* bare TiN(100) surface, reaction [C4H9S]* + Mo(CO)6 → [C4H9S]Mo(CO)5* + CO at a full inhibitor layer of butanethiol (bound by BuSH → C4H9S* + ½ H2; 5.6 per nm²), 1.78 nm² cell, gas at 10 Pa: transition-state theory on optB88-vdW//r²SCAN+rVV10 (remark: not checked against measurements; from a constrained structure, not a true saddle; the reference layer relaxed to a lower form; with estimated vibrations) log10 of the fraction of impinging molecules that react at 250 °C -52.3
* amorphous HfO2 surface bearing 6.7 OH groups per nm², reaction O-H* + HfCl4 → O-HfCl3* + HCl at a full inhibitor layer of aniline (bound by aniline + OH* → C6H6N* + H2O; 4.2 per nm²), less one molecule per cell,, 1.19 nm² cell, gas at 10 Pa: transition-state theory on rev-vdW-DF2//r²SCAN+rVV10 (remark: not checked against measurements; from a constrained structure, not a true saddle; one patch of a glass that a learned potential made; the top may be a constrained point on the way into the layer; with estimated vibrations) log10 of the fraction of impinging molecules that react at 250 °C -3.1
* amorphous SiO2 with 4.1 OH per nm², reaction CoCp(CO)2 → Co(C5H5)(CO)* + CO (CoCp(CO)2 = dicarbonyl(cyclopentadienyl)cobalt) at a full inhibitor layer of (dimethylamino)trimethylsilane (bound by SiMe3(NMe2) + H* → SiC3H9* + C2H7N; 2.8 per nm²), less one molecule per cell,, 1.45 nm² cell, gas at 10 Pa: transition-state theory on r²SCAN+rVV10 (remark: not checked against measurements; no saddle was found; one patch of a glass that a learned potential made; the products lie above the transition state; the slab has a lower form; with estimated vibrations) log10 of the fraction of impinging molecules that react at 250 °C -19.2
* bare C54 TiSi2(001) surface, reaction Ru(EtCp)(dmpd) → C14H19Ru* + H* (by C-H scission; Ru(EtCp)(dmpd) = (2,4-dimethylpentadienyl)(ethylcyclopentadienyl)ruthenium), 1.57 nm² cell, gas at 10 Pa: transition-state theory on optB88-vdW//r²SCAN+rVV10 (remark: r2SCAN+rVV10 missed its lab check on sticking probabilities; a higher saddle may lie on the way; the slab has a lower form; with estimated vibrations) log10 of the fraction of impinging molecules that react at 250 °C 0.0
* pristine W(110), reaction Hf(MeCp)2Me2 → C14H19Hf* + H* (by C-H scission; Hf(MeCp)2Me2 = dimethylbis(methylcyclopentadienyl)hafnium) at a full inhibitor layer of acetic acid (bound by AcOH → C2H3O2* + ½ H2; 7.4 per nm²), less one molecule per cell,, 1.48 nm² cell, gas at 10 Pa: transition-state theory on rev-vdW-DF2//r²SCAN+rVV10 (remark: not checked against measurements; with estimated vibrations) log10 of the fraction of impinging molecules that react at 250 °C -26.8
* Mo(110), with half a layer of O in threefold hollows (2×1), reaction MoCl5 → MoCl4* + Cl* at a full inhibitor layer of (dimethylamino)trimethylsilane (bound by SiMe3(NMe2) → SiC3H9* + C2H6N*; 1.1 per nm²), 1.82 nm² cell, gas at 10 Pa: transition-state theory on r²SCAN+rVV10 (remark: not checked against measurements; an upper limit; the inhibitors move aside, over an unknown barrier; with estimated vibrations) log10 of the fraction of impinging molecules that react at 400 °C 0.0
* pristine Ru(0001), reaction [C2H3O2]* + Ru(C6H6)(chd) → [C2H3O2]Ru(C6H6)* + chd (Ru(C6H6)(chd) = (benzene)(1,3-cyclohexadiene)ruthenium) at a full inhibitor layer of acetic acid (bound by AcOH → C2H3O2* + ½ H2; 7.6 per nm²), 1.57 nm² cell, gas at 10 Pa: transition-state theory on r²SCAN+rVV10 (remark: not checked against measurements; from a constrained structure, not a true saddle; the true top may be higher; with estimated vibrations) log10 of the fraction of impinging molecules that react at 250 °C -30.1